Computed values

A nitrogen self-interstitial (N_i) in β-Si3N4 (No. 176) (charge +2, spin 1/2, about Cs symmetry, nucleus: N with 3 Si at 1.67 to 1.73 Å, 3.67 Å from the atom with the most spin) was studied in hybrid DFT (HSE06), where its principal ¹⁴N hyperfine value (smallest in size) equals 2.52 MHz, its principal ¹⁴N hyperfine value (middle in size) equals 2.60 MHz, its principal ¹⁴N hyperfine value (largest in size) equals 6.60 MHz and its core-polarization part of the isotropic ¹⁴N hyperfine coupling equals -1.17 MHz.
An aluminum self-interstitial (Al_i) in 2H-AlN (charge +2, spin 1/2, about C3v symmetry, nucleus: N with 4 Al at 1.87 to 1.89 Å, 5.7 Å from the atom with the most spin, mean of 3 alike) was studied in hybrid DFT (HSE06) (remark: this charge is never the stable one; rough, as it's sensitive to the k-mesh), where its principal ¹⁴N hyperfine value (smallest in size) equals 3.72 MHz, its principal ¹⁴N hyperfine value (middle in size) equals 3.74 MHz, its principal ¹⁴N hyperfine value (largest in size) equals 4.54 MHz and its core-polarization part of the isotropic ¹⁴N hyperfine coupling equals -0.15 MHz.